Computed values

Task: estimate the DFT (r2SCAN) result for WSiC2 (space group R3m).
Answer: density of electronic states g(E) within roughly 0.2 eV on either side of the Fermi level 0.382 states/eV per atom and mean magnitude of the group velocity on the Fermi surface 3.456 10⁵ m/s

Task: estimate the DFT (PBEsol) result for OsRhAl2 (space group Fm-3m).
Answer: density of electronic states g(E) within roughly 0.2 eV on either side of the Fermi level 0.328 states/eV per atom, mean magnitude of the group velocity on the Fermi surface 7.789 10⁵ m/s, polycrystalline shear modulus in the Voigt-Reuss-Hill approximation 129.2 GPa, Hill-averaged Young's modulus 326.4 GPa, C11 392.1 GPa and C12 148.7 GPa

Task: estimate the DFT (LDA) result for MnP-type iridium monosilicide.
Answer: enthalpy of formation -0.7 eV/atom
In the lab, IrSi (Pnma) shows a formation enthalpy of -0.661 eV/atom (298 K).

Task: estimate the DFT (r2SCAN) result for CsLiAu2Cl6 (space group I-4m2) (under an applied pressure of 3 GPa).
Answer: lattice constant a 7.079 angstrom, c 10.37 angstrom, mass density 4.774 g cm⁻³, d_min(Cs–first shell) 3.550 angstrom, d_max from Cs to its first coordination shell 3.606 angstrom and change in cell volume -10.70 %